Computed values

[HSE06] Si7CGe6 (R3, rhombohedral), Si-site B (site 2 of 3), substituted fraction x = 1/14: calculated widest gap in the density of states around EF = 0.866 eV, calculated gap between the highest occupied and lowest unoccupied levels = 0.000 eV